Simulation summary

We ran hybrid DFT (HSE06) on tetragonal PbGeTi₂O₆ [I4mm] (remark: doubtful: the step to a band edge, which was taken from another method's bands, may not hold here) and found that its calculated bandgap energy is 3.0 eV.